Ag incorporated on the Ir sublattice (Ag_Ir) (site 1 of 3) in Ir5Ta3 (Cmmm) (1 of 20 replaced) was studied in HSE06, where its substitution energy equals 2.3 eV.
An atomically thin sheet of MoWSSe3 (Pm) (2-layer stack) was studied in r2SCAN+D3(BJ) (remark: doubtful), where its electron affinity equals 4.4 eV.
Within PBE0-1/3, Ga2Cr2Se3S3 (Cm) is found to have a theoretical band gap of 2.7 eV.
Ba incorporated on the K sublattice (Ba_K) (8-fold site) in ZnK3F6 (I4/m) (1 of 9 replaced) was studied in r2SCAN, where its substitution energy equals -6.1 eV.
In substituting for Al in MoCuAl2 (P4/mmm) (12.5% In) was studied in HSE06, where its density of states within about 0.4 eV of the Fermi level equals 0.252 states/eV per atom, its spin polarisation near the Fermi level equals 24.63 %, its net spin moment of the cell equals 2.776 μB and its largest spin moment on one atom equals 0.624 μB.
Cd6Mg4SeS3Te6 (C2) was studied in r2SCAN, where its hole mass (harmonic mean over directions) equals 0.401 m_e and its energy of mixing from Mg2Cd3Se2Te3 and Mg2Cd3S2Te3 in the I-4m2 structure equals 0.510 meV/atom.
Within HSE06, the (110) surface of V3Cr (P4/mmm) (4.1 Å film) (remark: doubtful: it includes the strain energy of another functional's geometry) is found to have a surface energy of 3.0 J/m².
A neutral Pd vacancy defect (v_Pd) (site 1 of 3) in Pd5Zr3 (P4/mmm) (32-atom host supercell) was studied in MS1, where its density of states within about 0.4 eV of the Fermi level equals 0.561 states/eV per atom.